Calculated properties

a collision-limit estimate on r2SCAN-D4//PBE0-D3(BJ) gives the gas-phase reaction [AlH2(OH)]2 → 2 AlH2(OH) (remark: not checked against measurements) a maximum possible log10 k∞ at 200 °C, k∞ in s⁻¹ of -7.0, a maximum possible log10 k∞ at 300 °C, k∞ in s⁻¹ of -2.5 and a maximum possible log10 k∞ at 400 °C, k∞ in s⁻¹ of 0.6.
HSE06-D3(BJ)//r2SCAN+rVV10 predicts that the reaction MoF6 → MoF5* + F* at a full inhibitor layer of acetic acid (bound by AcOH + NH2* → C2H3O2* + NH3; 4.3 per nm²), less one molecule per cell, on amorphous Si3N4 with surface densities of 4.3 NH2 and 4.3 NH per nm² (1.16 nm² periodic slab model) (remark: not checked against measurements; its edge-sharing tetrahedra may be unusually reactive; one patch of a glass that a learned potential made; the slab has a lower form) has a transition-state energy referenced to the reactants at infinite separation of -0.19 eV, an ETS − EIS, with the adsorbed state as initial state (IS) of 0.50 eV, a transition-state destabilization by the inhibitor (positive if raised), inhibited minus uninhibited surface at their respective best sites of 0.37 eV and a reaction energy from the separated reactants to the adsorbed products of -1.18 eV.
r2SCAN+rVV10 gives O2 on the silanol-free α-quartz SiO2(0001) surface terminated by Si–O–Si bridges (not dissociated, surface concentration 0.70E14 cm-2) a shortest nonbonded O···O distance between adsorbate and surface of 3.11 Å and a largest change in O-O bond length on adsorption of 0.000 Å.
HSE06-D3(BJ)//r2SCAN+rVV10 gives the etch step (*Si)2(*SiCl)SiCl → the surface without it + SiCl2(g) (SiCl2 leaving, with its neighbour's Cl) on dimer-reconstructed Si(100)-(2×1) surface with each dimer atom capped by one Cl (in-plane supercell area: 1.18 nm2) (remark: r2SCAN+rVV10 missed its lab check on desorption; for the first to leave a perfect terrace; other bonds change too) a ΔE_rxn (to separated products) of 5.78 eV and a ΔE_des of the gaseous product of 0.80 eV.
rev-vdW-DF2 predicts that the dissociation of adsorbed CH2NC into adsorbed CHNC and H on Ru(0001) (remark: not checked against measurements) has a ΔrE for separately adsorbed species of -0.12 eV.
a collision-limit estimate on CCSD(T)//PBE0-D3(BJ) gives the gas-phase reaction SbMe2(SiMe3) → SbMe2 + SiMe3 (remark: not checked against measurements) a maximum possible log10 k∞ at 200 °C, k∞ in s⁻¹ of -9.4, a maximum possible log10 k∞ at 300 °C, k∞ in s⁻¹ of -4.5 and a maximum possible log10 k∞ at 400 °C, k∞ in s⁻¹ of -1.1.
binary-encounter-Bethe (BEB) theory on Hartree-Fock orbitals with an ωB97M-V threshold gives gaseous Si(NsBu2) (name: (di-sec-butylamido)silicon) (remark: not checked against measurements) a maximum total electron ionization cross section σ_max of 26.7 Å² and an electron ionization (EI) cross-section peak energy of 71 eV.
HSE06 ΔSCF on r2SCAN geometries gives the nearest metal to an H on metal at interstitial H (charge -1) in non-crystalline In-Zn oxide of metal composition In:Zn = 1:5 (remark: not checked against measurements; a learned potential made the glass; most sites probably have a lower form) a 1σ of the Zn 2p CLS (N = 8 sites with Zn as that atom) of 0.30 eV.
DFT-r2SCAN predicts that Ti substituting for Si paired with antisite C on the Si sublattice in 4H-SiC (space group P63mc) (4H polytype, charge 0, C1 symmetry, local vibrational mode: the highest of 5 found about its light atoms, mostly of atoms other than the defect's C, in a phonon gap) (remark: the defect has a further local mode, which wasn't calculated) has a squared amplitude of the normalized mass-weighted eigenvector on a nearby C atom (smaller value of 2 such atoms) of 0.02.
HSE06 on r2SCAN geometries gives an O atom (bonded to 1 In, 1 Ga and 1 Zn; 2.53 Å from the defect) at an O vacancy holding one H (charge -1; as H on metal; the missing O was bonded to 2 In and 1 Zn; nearest metals In at 2.0 Å, Zn at 2.3 Å, In at 2.5 Å, Ga at 2.8 Å and Ga at 3.4 Å) in amorphous In-Ga-Zn oxide (In:Ga:Zn = 3:2:1) (remark: such values missed their lab check; a learned potential made the glass; it may ionize in a larger cell; metals trap two of the electrons, and in HSE06 such forms are almost never as stable as charge +1) a ¹⁷O NMR quadrupolar coupling parameter C_Q of 5.60 MHz.
DFT-r2SCAN predicts that a Zn atom (bonded to 4 O at 1.86 to 2.11 Å) in InGaZnO4 with an amorphous structure (pristine structure from quench run 7) (remark: such values missed their lab check; a learned potential made the glass) has a ⁶⁷Zn quadrupolar coupling constant C_Q of -28.8 MHz and an electric field gradient asymmetry parameter of 0.78.
DFT-r2SCAN predicts that Re on Ru's site in amorphous Ru50Ta50 (mean over sites) (remark: not checked against measurements; a learned potential made the glass; only 2 sites gave a value; sites were chosen for an easy hop of the host's atom) has a vacancy binding energy, Eb, with a neighbouring Ru vacancy (positive if attractive) of -0.20 eV and a jump barrier into an adjacent ruthenium vacancy of 0.70 eV.
RPBE on r2SCAN geometries gives Cu impurity in Ti (space group P63/mmc) (remark: the same calculation in r2SCAN missed its lab check) an activation energy for interstitial diffusion at equilibrium, referenced to the most stable site of 2.10 eV.
ωB97X-D3(BJ) predicts that gaseous WCl5(OEt)⁺ (doublet, cation of: pentachloro(ethoxo)tungsten) (remark: the ion is at best metastable) has a largest ∠Cl–W–O of 168 deg.
r2SCAN+rVV10//rev-vdW-DF2 predicts that loss of one H atom from adsorbed TiHI3 to the surface, forming TiI3* and H*, on Al-terminated Al3Ti(110) (remark: this method puts whole depositions too far uphill) has a ΔrE for separately adsorbed species of 0.19 eV.
LAK on r2SCAN geometries predicts that an O atom (bonded to 3 Ga at 1.87 to 1.91 Å) in Ga2O3 with an amorphous structure (pristine structure from quench run 3) (remark: such values missed their lab check; a learned potential made the glass) has a ¹⁷O NMR quadrupolar coupling parameter C_Q of 5.56 MHz.
binary-encounter-Bethe (BEB) theory on Hartree-Fock orbitals with an ωB97M-V threshold predicts that gaseous CH2NMe2 (name: dimethylaminomethyl radical) (remark: not checked against measurements) has an electron ionization (EI) cross-section peak energy of 76 eV.
rev-vdW-DF2 gives the elementary step SiF2I* → SiFI* + F* on the Ru/Si-terminated (110) surface of RuSi in the CsCl structure type a transition-state F–Si bond length for the bond being broken of 2.34 Å, a magnitude of the imaginary frequency at the transition state in the rigid-slab approximation of 140 1/cm, a q_ads(TS), net Bader charge of -0.40 e and a ZPE difference between transition state and initial state of -0.03 eV.
r2SCAN-D4//ωB97X-D3(BJ) gives ion-pair production in the gas phase (e + SOF3 → SOF2⁺ + F⁻ + e) (remark: not checked against measurements) a 0 K thermochemical threshold energy of 9.92 eV.
LAK on r2SCAN geometries predicts that an O atom (bonded to 4 In; 2.86 Å from the defect) at interstitial H (charge -1; as a hydroxyl; nearest metals In at 2.4 Å, In at 2.5 Å, In at 2.6 Å, In at 2.8 Å and In at 3.1 Å) in amorphous In2O3 (remark: such values missed their lab check; a learned potential made the glass; the structure isn't a minimum in HSE06; metals trap two of the electrons, and in HSE06 such forms are almost never as stable as charge +1; includes a lasting rearrangement of the glass) has a ¹⁷O NMR quadrupolar coupling parameter C_Q of 1.80 MHz.
B2GP-PLYP-D3(BJ)//ωB97X-D3(BJ) predicts that the gas-phase dissociative ionization e⁻ + SiF2ClI → SiF2I + Cl⁺ + 2 e⁻ (remark: not checked against measurements) has a 0 K thermochemical threshold energy of 17.58 eV.
DFT-HSE06 gives interstitial O in a stack of monoclinic HfO2(010) between Mo(110) electrodes with 5.6 more O per nm² (separation of 1.3 Å from the electrode's top atomic plane facing interface 1, areal concentration 9.4×10¹³ cm⁻²) (remark: one site in one model; not checked against measurements) a formation energy at the metal gate Fermi level, chemical potential from O2 molecules of -3.68 eV.
PBE0-D3(BJ)//ωB97X-D3(BJ) gives the Al(NH2) + H channel of gas-phase AlH(NH2) dissociation (remark: not checked against measurements) a bond strength (BDE, 0 K) of 1.80 eV.
ωB97X-D3(BJ) predicts that the gas-phase ligand exchange Ni(CH2CHCH2)Cp + SiH3N(CH3)2 → Ni(N(CH3)2)Cp + SiH3CH2CHCH2 (remark: spin-contaminated) has a transition-state entropy at 298 K and 1 bar (relative to the separated reactants, singlet path) of -175.2 J/(mol K) and a zero-point contribution to the transition-state enthalpy (relative to the separated reactants, singlet path) of -0.8 kJ/mol.
B2GP-PLYP-D3(BJ)//ωB97X-D3(BJ) gives the gas-phase dissociative ionization e⁻ + Ni(CO)2(SMe2) → Ni(CO)2 + Me2S⁺ + 2 e⁻ (remark: not checked against measurements) a 0 K thermochemical threshold energy of 10.00 eV.
rev-vdW-DF2 gives CH2C(CH2)NCCHN/δ-Ni2Si(100) (Ni-terminated, axes b < a < c) a d_min(C–Ni), adsorbate C to surface Ni of 1.95 Å, a d_min(N–Si), adsorbate N to surface Si of 1.80 Å, a d_min(N–Ni), adsorbate N to surface Ni of 1.92 Å, a largest C-C bond length inside the adsorbate of 1.49 Å and a longest C-N bond length in the adsorbate of 1.36 Å.
r2SCAN-D4//ωB97X-D3(BJ) predicts that the gas-phase dissociation ZnCl(NMe2) → ZnCl + NMe2 (remark: not checked against measurements) has a bond strength (BDE, 0 K) of 2.61 eV.
r2SCAN+rVV10 predicts that MoOF4 adsorbed on a full inhibitor layer of bis(dimethylamino)dimethylsilane (bound by SiMe2(NMe2)2 → SiC6H17N2* + ½ H2; 2.0 per nm²), less one molecule per cell, on clean Mo(110) surface (1.54 nm² periodic slab model) (remark: not checked against measurements) has a ΔE_ads for the molecularly adsorbed state (negative = stable) of -4.54 eV.
r2SCAN+rVV10 predicts that the reaction Si-N + H2 → Si-H + H-N of one molecule with one Si-N bond in a-SiN:H with 20 at.% H (Si44N62H26 model) (at one 1.78 Å bond picked for a low product, with the attacked Si bonded to 4 N, and the leaving N to 3 Si at angles of 124° and 124° to the bond, at the transition state) (remark: the glass is a bond-switching model; other bonds change too) has a magnitude of the imaginary frequency with all other glass atoms fixed of 1210 1/cm, a r(Si_attacked–N_leaving) of 2.02 Å, a distance between the attacked Si and the attacking H of the molecule of 1.65 Å, a H(attacking)–H(transferred) distance of 0.98 Å and a N(leaving)–H(transferred) distance of 1.43 Å.
PBEsol ΔSCF on r2SCAN geometries predicts that a Ta atom (bonded to 1 O at 1.97 Å and 5 N at 2.17 to 2.25 Å; in the electrode's outer plane) in a stack of TaN(001)/amorphous HfO2/TaN(001) with an excess of 4.8 O atoms nm⁻² (remark: atoms' shifts narrowly missed their lab check; one small model of the interface; the stack has a lower, rebuilt form) has a Ta 4f XPS binding energy difference (solid vs. Fermi level minus gas-phase TaF5 vs. vacuum level) of -11.07 eV, a Ta 4f CLS vs. mean BE inside the electrode of 0.32 eV, an initial-state Ta 4f CLS (vs. electrode interior average) of 0.26 eV and a Ta 4f ΔBE (screening contribution, vs. electrode-interior average) of 0.06 eV.
r2SCAN ΔSCF predicts that an O atom (neighbours Zn at 2.00 Å (which has 4 O), In at 2.09 Å (5 O), In at 2.21 Å (6 O), Zn at 2.33 Å (5 O)) in amorphous In-Zn oxide (In:Zn = 1:2) (defect-free, quenched sample 1) (remark: not checked against measurements; a learned potential made the glass) has an O 1s binding energy relative to the average for oxygen in the defect-free film of -0.31 eV.
DFT-r2SCAN predicts that Si substituting for Al at the coincidence interface of RuAl(110) with Ta-terminated WC-type TaN(0001) (one solute atom per 1.51 nm², matched at 6:10 surface cells, rotated by 24.7°, TaN strained by 1.6% and -0.5%) (remark: not checked against measurements; an idealized interface, with no sites tried inside the TaN; the host has moments that may be an artifact; may not be fully relaxed; the conductor would break within itself first) has a FS segregation energy on the TaN side of the fracture with respect to substitutional solute in bulk RuAl (negative favors segregation) of 2.86 eV.